First-principles data

[r²SCAN] Y₂Mg₃Ag₄ (No. 164): bulk modulus K = 64 GPa
[HSE] LiHgPuO₅ (No. 15): computed E_g^dir = 2.54 eV
[r²SCAN+rVV10] KNa3Zr2Se6 (C2/m): m_e* at 12° from the (100) plane normal = 0.68 m0, electron mass 12° off the c-axis = 1.2 m0, electron m* (∥ b) = 2.2 m0
[r²SCAN] MnCo2NiGa4 (R-3m): reflectance at a wavelength of 450 nm = 44 %, reflectance at a wavelength of 550 nm = 45 %, reflectance at a wavelength of 633 nm = 47 %, reflectance at a wavelength of 650 nm = 48 %
[r²SCAN] Mg2RuH4 (Cmcm): elastic modulus c11 = 97.7 GPa, elastic modulus c12 = 62.5 GPa, elastic modulus c13 = 31.9 GPa, elastic modulus c22 = 128 GPa, elastic modulus c23 = 39.9 GPa, elastic modulus c33 = 149 GPa
[r²SCAN] Ta₃VRu₂ (No. 123): ⟨ε_2^inter⟩ (800–2500 nm) = 45
[r²SCAN] Na₃Sc₂InS₆ (No. 12): 3d-projected electron count per Sc site in the occupied bands = 1.5, 5s-projected electron count per In site in the occupied bands = 0.9, centroid of the occupied In 5s PDOS (E_VBM = 0) = -5.93 eV, 5p-projected electron count per In site in the occupied bands = 1.6, 3p-projected electron count per S site in the occupied bands = 5.0, centroid of the occupied S 3p PDOS (E_VBM = 0) = -1.75 eV
[r²SCAN] Ba₂Cu₃O₅ (No. 71): elastic modulus c11 = 198 GPa, elastic modulus c12 = 105 GPa, elastic modulus c13 = 55.4 GPa, elastic modulus c22 = 226 GPa, elastic modulus c23 = 61.1 GPa, elastic modulus c33 = 164 GPa
[r²SCAN] Li₃RuH₇ (No. 136): in-plane electron effective mass m*_ab = 0.55 m0, m_e* along c = 1.4 m0
[r²SCAN+rVV10] K₃AcSc₂Te₆ (No. 12): average K Bader charge = 0.79 e, average Sc Bader charge = 1.73 e, average Ac Bader charge = 1.90 e, average Te Bader charge = -1.29 e
[r²SCAN] YRuIrP₂ (No. 119): Fermi-level DOS projected onto Y 4d orbitals (per eV per Y atom) = 0.39, Fermi-level DOS projected onto Ru 4d orbitals (per eV per Ru atom) = 0.47, Fermi-level DOS projected onto Ir 5d orbitals (per eV per Ir atom) = 0.29, Fermi-level DOS projected onto P 3p orbitals (per eV per P atom) = 0.14
[r²SCAN] La₂Pd₄Al₅ (No. 69): d_NN(Pd–Al) = 2.52 angstrom, d_NN(La–Pd) = 3.16 angstrom
[r²SCAN] Ca₃Ir₂Ge₄ (No. 12): elastic modulus c11 = 106 GPa, elastic modulus c12 = 60.6 GPa, elastic modulus c13 = 40.4 GPa, elastic modulus c22 = 157 GPa, elastic modulus c23 = 36.6 GPa, elastic modulus c33 = 166 GPa
[r²SCAN] Pd₅Cu₆Au (No. 71): reflectance at a wavelength of 450 nm = 55 %, reflectance at a wavelength of 550 nm = 61 %, reflectance at a wavelength of 633 nm = 64 %, reflectance at a wavelength of 650 nm = 65 %
[r²SCAN+U] ZnFeO3 (P-1): effective hole mass 17° away from the [11̄1̄] direction = 2.3 m0, effective hole mass 16° away from the [110] direction = 6.1 m0, effective hole mass 23° away from the [011̄] direction = 7.5 m0
[r²SCAN] Ca₄IrGa (No. 15): bare Drude plasma energy = 2.14 eV, lowest principal unscreened plasma frequency = 1.96 eV, lowest-energy plasmon = 10.79 eV, Q_LSP (−ε′/ε″) at 633 nm = 0.52, absorptance averaged over the solar spectrum in the opaque limit = 42 %, visible light transmittance of a 10 nm film = 40 %
[r²SCAN] Ag₉Ge₂O₈(NO₃) (No. 1): band gap pressure coefficient = 11.5 meV/GPa, computed band gap volume deformation potential = -0.71 eV, computed direct-gap volume deformation potential a_V = -0.51 eV, K = 61.5 GPa
[r²SCAN] Pt8ZnAl2 (C2/m): imaginary part of the dielectric constant due to interband transitions at 3 eV = 13, imaginary part of the dielectric constant due to interband transitions at 5 eV = 6.0
[r²SCAN+rVV10] Pb₂ThCl₈ (No. 8): electron m* (∥ b) = 0.79 m0, m_e* at 18° from the (100) plane normal = 0.93 m0, electron mass 18° off the c-axis = 2.9 m0
[r²SCAN] YMg₅Ag₆ (No. 10) (remark: metallic, and in good metals electrons carry most of the heat): bulk modulus divided by modulus of rigidity = 2.68, speed of sound (longitudinal) = 4.10 km s⁻¹, transverse sound velocity = 2.05 km s⁻¹, average sound velocity = 2.29 km s⁻¹, characteristic Debye temperature Θ = 255 K, κ_min = 0.64 W/mK
[r²SCAN] Mg₄SnS₆ (No. 9): electron mass 15° off the ab-plane normal = 0.28 m0, electron m* (∥ b) = 0.62 m0, effective electron mass at 15° to the a direction = 0.68 m0
[r²SCAN+rVV10] HgAt₃ (No. 5): 5d-projected electron count per Hg site in the occupied bands = 10, centroid of the occupied Hg 5d PDOS (E_VBM = 0) = -6.54 eV, 6p-projected electron count per At site in the occupied bands = 5.2, centroid of the occupied At 6p PDOS (E_VBM = 0) = -1.77 eV
[r²SCAN] BaPb₃ (No. 166): Fermi-level DOS projected onto Ba 5d orbitals (per eV per Ba atom) = 0.42, Fermi-level DOS projected onto Pb 6s orbitals (per eV per Pb atom) = 0.045, Fermi-level DOS projected onto Pb 6p orbitals (per eV per Pb atom) = 0.45
[r²SCAN] FeRuPtGa (No. 216): bare Drude plasma energy = 4.43 eV, lowest-energy plasmon = 19.85 eV, absorptance averaged over the solar spectrum in the opaque limit = 47 %, visible light transmittance of a 10 nm film = 17 %, ⟨ε_2^inter⟩ (800–2500 nm) = 18
[r²SCAN] RbMgBe3F9 (P-6c2): r2SCAN band gap before spin-orbit correction = 8.16 eV
[r²SCAN] Hf2TaMn9 (R-3m): computed band gap E_g = 0.00 eV
[r²SCAN] V₂Pd₃Pt₄ (No. 12): elastic modulus c44 = 137 GPa, elastic modulus c55 = 90.2 GPa, elastic modulus c66 = 126 GPa, elastic modulus c15 = 34.6 GPa, elastic modulus c25 = 7.2 GPa, elastic modulus c35 = -31.5 GPa
[r²SCAN] TaPt2Cu2 (C2/m): real part of the dielectric function at 633 nm = 8.1, imaginary part of the dielectric function at 633 nm = 27
[r²SCAN] TaVWMo (No. 216): formation energy per atom = -0.07 eV per atom
[HSE] KCoNpCl₆ (No. 149): computed band gap E_g = 2.71 eV
[r²SCAN shifted to the HSE06 gap] MgB₂H₆ (No. 1): refractive index n (λ → ∞) = 1.46, high-frequency dielectric constant ε_∞ = 2.13, real refractive index (589 nm) = 1.48, optical anisotropy Δn in the long-wavelength limit = 0.018, 589 nm birefringence = 0.019, Abbe number V_d = 38
[r²SCAN] EuSbO₂I (No. 63): average volume per atom = 21.9 Å³ per atom